Q: What does rSCAN give for ordered AlSe0.5S0.5 [No. 156] (ordered P3m1 structure with 0% unlike-atom pairs) (remark: doubtful: it includes the strain energy of another functional's geometry)?
A: The energy measured from that of the P-6m2 ordering with an unlike-pair fraction of 33% is 0.018 meV per atom.

Task: estimate the PBE+D3 result for ordered GaSe0.5S0.5 [No. 156] (ordered P3m1 structure with 17% unlike-atom pairs) (remark: doubtful: it includes the strain energy of another functional's geometry).
Answer: energy measured from that of the P-6m2 ordering with an unlike-pair fraction of 33% 0.004 meV per atom

Q: What does RPBE give for ScTaInC [P3m1] (P3m1 order with 17% unlike pairs) (remark: doubtful: it includes the strain energy of another functional's geometry)?
A: The energy measured from that of the P-6m2 ordering with an unlike-pair fraction of 33% is 33.55 meV per atom.